First-principles data

* KTlO (space group C2/m): PBEsol+D3(BJ) calculated min. direct gap 1.618 eV
* Bi3InSe6 (space group Cmc21), (100) surface, 11.5 Å film: HSE06 hybrid DFT calculated min. direct gap 2.252 eV